Calculated properties

| Compound | Space group | Method | Electron mass (in the ab plane) [m_e] | Electron mass (along c) [m_e] |
|---|---|---|---|---|
| InGeS3 | P-31m, #162 | r2SCAN+rVV10 | 0.19 | 0.27 |